Computed values

[r2SCAN-D4//ωB97X-D3(BJ)] dissociative attachment of a free electron to GeClBr3 (gas phase, products GeClBr2⁻ and Br) (remark: not checked against measurements): thermochemical reaction threshold ΔE(0 K) = -0.68 eV
[HSE06 ΔSCF on r2SCAN+rVV10 geometries] clean m-HfO2(-111), C atom (in C3H8N; bonded to 3 H and N) of the adsorbed product of the step Hf(NEtMe)4 → Hf(NEtMe)3* + NEtMe*, coverage 0.76 per nm² (remark: its lab check passed, but had no case like this; the product may have lower forms): C 1s core-level binding energy (CLBE, from the surface's pre-adsorption vacuum level, aligned to one measured peak) = 290.10 eV
[ωB97M-V//ωB97X-D3(BJ)] the product complex of the gas-phase reaction HfCp2Cl2 + HOSiH2OSiH2OH → Hf(OSiH2OSiH2OH)CpCl2 + CpH, singlet; second reactant: a molecular model of a pair of neighbouring silanols; surface modeled: silica (remark: not checked against measurements): H(298 K) − ΣH(free reactants, 298 K) = -71.7 kJ mol⁻¹
[ωB97M-V//ωB97X-D3(BJ)] the gas-phase dissociation HSO2⁻ → SO2 + H⁻ (remark: not checked against measurements): ΔE of dissociation at 0 K = 2.52 eV
[ωB97X-D3(BJ)] gaseous TaHCl4⁻, doublet, anion of: tetrachlorohydridotantalum: distance between Ta and H = 1.752 Å, shortest center-to-ligand Ta-Cl distance = 2.338 Å, center-to-ligand d_max(Ta–Cl) = 2.412 Å, min ∠Cl-Ta-Cl = 90 deg, maximum Cl–Ta–Cl valence angle = 177 deg, minimum Cl-Ta-H angle = 89 deg
[r2SCAN] 4H-silicon carbide, complex formed by substitutional F on the C site and a vacant C site (F(C)–Va(C)), 4H polytype, charge +1, Cs symmetry, atom: the defect's F, with 1 Si as neighbours: Einstein wavenumber ν̃_E in the stiffest direction with the remaining atoms held fixed = 595 cm-1, ν̃_E (intermediate-stiffness axis, all other atoms fixed) = 262 cm-1, ν̃_E (softest axis, all other atoms fixed) = 160 cm-1
[LAK on r2SCAN geometries] amorphous Ga-Zn oxide (Ga:Zn = 2:1), Ga atom (neighbours O at 1.84, 1.85, 1.88 and 1.90 Å; nearest metal Ga at 3.19 Å; 4.5 Å from the defect) at an O vacancy (charge +1; the missing O was bonded to 2 Ga and 1 Zn; nearest metals Ga at 1.5 Å, Zn at 2.3 Å, Ga at 2.4 Å, Ga at 3.0 Å and Ga at 3.1 Å) (remark: not checked against measurements; a learned potential made the glass; the isotropic part lacks core polarization; this form is never the stable one in HSE06): A_iso(⁶⁹Ga) = 56.1 MHz, ⁶⁹Ga principal hyperfine coupling (smallest in magnitude) = 53.0 MHz, intermediate-magnitude ⁶⁹Ga A-tensor principal component = 53.2 MHz, ⁶⁹Ga hyperfine principal value (largest in magnitude) = 62.1 MHz
[binary-encounter-Bethe (BEB) theory on Hartree-Fock orbitals with an ωB97M-V threshold] gaseous MoCl3(OiPr), name: trichloro(isopropoxo)molybdenum (remark: not checked against measurements; Hartree-Fock's electronic state may differ from DFT's): rate coefficient for ionization by electron impact (Maxwell–Boltzmann distribution, k_BT_e = 2 eV) = 3.2e-16 m³/s, rate coefficient for ionization by electron impact (Maxwell–Boltzmann distribution, k_BT_e = 3 eV) = 3e-15 m³/s, rate coefficient for ionization by electron impact (Maxwell–Boltzmann distribution, k_BT_e = 5 eV) = 2.3e-14 m³/s, rate coefficient for ionization by electron impact (Maxwell–Boltzmann distribution, k_BT_e = 10 eV) = 1.3e-13 m³/s
[optB88-vdW//r2SCAN+rVV10] bare Pt(111), reaction MoCl5 → MoCl4* + Cl* at a full inhibitor layer of acetic acid (bound by AcOH → C2H3O2* + ½ H2; 7.2 per nm²), 1.67 nm² cell (remark: not checked against measurements; a surface atom is drawn up, over an unknown barrier; an inhibitor lifts off the surface, over an unknown barrier; an unconfirmed saddle; includes a rearrangement of the surface; the inhibitors move aside, over an unknown barrier): energy of the transition state with respect to the separated reactants = 0.68 eV, ΔE‡ shift of the TS level by the inhibitor (inhibited − uninhibited, best site on each) = 3.03 eV
[B3LYP-D4/C-PCM] intermediate in the aqueous cleavage of the Si-O bond of Si(OH)3-OHf(OH)3 (a cluster model of a silicate of Hf) by water, 3 further explicit waters, in pure water, associative path; at this point: adduct: d(Si–O) for the bond to the leaving group = 1.875 Å
[HSE06 on r2SCAN geometries] In-Ga-Zn oxide (amorphous, 3:2:1 metal atomic ratio), O atom (bonded to 3 In and 1 Ga; 3.21 Å from the defect) at an O vacancy (charge +2; the missing O was bonded to 2 In and 1 Ga; nearest metals In at 2.0 Å, In at 2.4 Å, Ga at 2.6 Å, Ga at 3.0 Å and Ga at 3.4 Å) (remark: such values missed their lab check; a learned potential made the glass): ¹⁷O quadrupole coupling constant (C_Q) = 3.08 MHz
[RPBE ΔSCF on r2SCAN+rVV10 geometries] half-monolayer (2×1) phase of O in triply coordinated sites on Mo(110), surface Mo atom (bonded to O and 10 Mo, and to C of the adsorbate; 1.0 Å below the adsorbate-free surface's top heavy atom) beside intact adsorbed MgCp2, coverage 0.89 per nm² (remark: its lab check passed, but had no case like this; partly dissociated, with a bond stretched by over 18%): Mo 3d5/2 core-electron binding energy (CEBE) from EF on a scale anchored to one measured line = 228.09 eV, molybdenum 3d5/2 core-electron binding energy shift (ΔCEBE) from the same level in the substrate = 0.20 eV
[HSE06 on r2SCAN geometries] amorphous indium-zinc oxide (2:1 In:Zn), O atom (bonded to 1 In and 2 Zn at 1.94 to 2.10 Å), defect-free, quenched sample 1 (remark: such values missed their lab check; a learned potential made the glass): ¹⁷O quadrupole coupling constant (C_Q) = 4.50 MHz
[rev-vdW-DF2 on r2SCAN+rVV10 geometries] amorphous HfSiO4, reaction Hf-O + H2O → Hf-OH + H-O of one molecule with one Hf-O bond, at one 1.87 Å bond picked for a low product, with the attacked Hf bonded to 6 O, and the leaving O to 2 Hf at an angle of 149° to the bond (remark: the same calculation in r2SCAN+rVV10 missed its lab check on reaction energies; a learned potential made the glass; other bonds change too; the search is unsure in glasses with a metal; the molecule splits at another bond first; the attacked bond doesn't fully break): ΔEr with respect to the isolated gas molecule and the empty glass host (exothermic if < 0) = -1.53 eV
[ωB97X-D3(BJ)] gaseous SbI3⁺, doublet, rearranged, cation of: antimony triiodide: harmonic vibrational wavenumber (mode 1 of 6, in increasing order) = 55 cm-1, harmonic vibrational wavenumber (mode 2 of 6, in increasing order) = 67 cm-1, harmonic vibrational wavenumber (mode 3 of 6, in increasing order) = 119 cm-1, harmonic vibrational wavenumber (mode 4 of 6, in increasing order) = 171 cm-1, harmonic vibrational wavenumber (mode 5 of 6, in increasing order) = 229 cm-1, harmonic vibrational wavenumber (mode 6 of 6, in increasing order) = 244 cm-1
[rev-vdW-DF2] SO2Cl2/Cu(111), clean surface, coverage 1.14 per nm², reacted: split into SO2 (on Cu) and 2 × Cl (on Cu), 2 S-Cl bonds opened: shortest Cl(adsorbate)-Cu(surface) bond length = 2.36 Å